First-principles data

Ag3GeF7 [Cm, no. 8] by r2SCAN meta-GGA → net magnetic moment μ 0.00 μ_B/atom
titanium germanide Ti5Ge3 [I4/mcm, no. 140] by r2SCAN meta-GGA → net magnetic moment μ 0.00 μ_B/atom
lithium titanium nitride LiTi4N4 [I4/mmm, no. 139] by GGA-PBEsol → net magnetic moment μ 0.00 μ_B/atom
Zn2AuInSn2Te8 [P222, no. 16] by r²SCAN+rVV10 → net magnetic moment μ 0.00 μ_B/atom